Compound & Case & Theory & Remark & Binding energy offset of the aluminum 2p3/2 photoemission peak from the substrate's own peak [eV] \\
\hline
bare α-Al2O3(0001) & surface Al atom (bonded to 3 O, and to Br of the adsorbate; 0.2 Å above the adsorbate-free surface's top heavy atom) beside intact adsorbed Br2, coverage 0.73 per nm² & HSE06 ΔSCF on r2SCAN+rVV10 geometries & its lab check passed, but had no case like this & 0.25 \\